Simulation summary

- Zr3NbC2N2 (R-3m), (01-18) slab: RPBE energy of oxygen adsorption with the revised Perdew–Burke–Ernzerhof (RPBE) functional -0.653 eV
- KCaP (P4/nmm), (001) slab: r2SCAN meta-GGA IP 2.5 eV
- Mg2In (P-62m): r2SCAN meta-GGA cell volume per atom 23 Å³ per atom
- alpha-SnS: HSE06 hybrid DFT calculated bandgap 1.2 eV [experiment: band gap 1.09 eV (Pnma)]
- Hg8Cd7SnO16 (C2/m), (120) surface: r2SCAN meta-GGA IP 4.7 eV
- KTa2Te4 (C2/m), (20-1) slab: r2SCAN meta-GGA surface energy 0.3 J/m²
- AgCdGaTe3 (Cm): r2SCAN meta-GGA minimum site-exchange energy of two unlike atoms 0.11 eV
- Sc2Zr2N3 (C2/m): r2SCAN meta-GGA bulk modulus 179 GPa
- MgBe2Te3 (Cc): HSE06 hybrid DFT calculated bandgap 2.8 eV
- Mg3V2O8 (Cmce), (131) slab: r2SCAN meta-GGA surface energy 1.0 J/m²
- Ti2AlO (P63/mmc), (10-12) slab: r2SCAN meta-GGA electron work function 3.5 eV
- Cu3Sn4 (C2/m): r2SCAN+rVV10 bulk modulus 85 GPa
- Cd24Zn7NiO32 (Cm): r2SCAN meta-GGA formation enthalpy -1.3 eV per atom
- Sr3Zn4Ga4 (Immm): r2SCAN meta-GGA formation enthalpy -0.4 eV per atom
- Rb2NaScBr6 (Fm-3m): r2SCAN+rVV10 formation enthalpy -2.0 eV per atom
- CuMg14AlO16 (Pmmm): HSE06 hybrid DFT calculated bandgap 2.6 eV